Calculated properties

Al1 Ir1 Li1 Nb1 (space group P4₂/mmc) by DFT-HSE06 → calculated band gap 0.00 eV
In3 Rh4 Sc1 (space group Pmmm) by BLYP → calculated band gap 0.00 eV
Pt1 Si4 Zr4 (space group C2/m) by DFT-HSE06 → calculated band gap 0.00 eV
Pb5S2Se2Te (space group C2/m), -2.25% uniaxial strain along [010] by DFT-HSE06 → calculated band gap 0.74 eV
Al2 As1 Bi1 H2 Rb2 (space group Pm), uniaxial strain ε = -1.6% along [010] by DFT (LDA) → calculated band gap 1.11 eV
Ba1 In8 Ir2 Rh4 Sr1 (space group P2/m) by DFT-HSE06 → calculated band gap 0.00 eV
Sr2VPtO6 (space group Fm-3m) by DFT-r2SCAN → calculated band gap 0.00 eV
Cu1 N2 P1 (space group I-42d), -2.4% [001] uniaxial strain, lateral dimensions fixed by DFT-HSE06 → calculated band gap 3.30 eV
CsBe4As3 (space group P4/mmm) by DFT-HSE06 → calculated band gap 1.14 eV
MoSi2-type Ti₂Pd, strained +0.75% in shear between [100] and [001] by BEEF-vdW → calculated band gap 0.00 eV
Cd1 Cs1 P2 Tl1 (space group C2/m) by DFT-HSE06 → calculated band gap 0.65 eV
Al2 B2 Ga1 Sb5 (space group R3m), R3m-ordered, unlike-pair fraction 10% by DFT-PBEsol → calculated band gap 0.00 eV